DFT results

Calculations on a two-dimensional crystal of CaI3Tl (space group P21/m) (3L) with HISS+SOC yield a computed min. direct gap of 3.806 eV. Calculations on a (010)-oriented surface of HfSe3Tl2 (space group P21/m) (slab thickness = 4.0 Å) with HISS yield a computed min. direct gap of 3.111 eV. With HISS+SOC, we obtain for a film, in (010) orientation, of KLi2Sb (approximately 14 Å thick, indexed in the unit cell of the ordered structure) a computed min. direct gap of 1.729 eV. Calculations on a (11-20)-oriented surface of ordered Cs1.5Rb0.5KSb (space group P3m1) (slab thickness = 6.1 Å) with HSE yield a computed min. direct gap of 0.474 eV. With HSE06+D3, we obtain for a two-dimensional crystal of CaMgP2Se6 (space group R3) (3L) a computed min. direct gap of 3.160 eV. With r²SCAN, we obtain for the (10-11) surface of Ti2Se3 (space group R-3c) (10.3 Å film) (remark: doubtful: the gap is so narrow that the bands may be crossed or inverted) a computed min. direct gap of 0.060 eV. With r²SCAN, we obtain for a (11-20)-oriented surface of La2LiO6Ta (space group R-3) (slab thickness = 11.3 Å) (remark: doubtful: the cells may differ in a second way, such as a distortion that only some of them made, so their differences needn't come from the stated change) a computed min. direct gap of 4.372 eV. With TASK, we obtain for LiPSr (space group P63/mmc) a computed min. direct gap of 2.624 eV.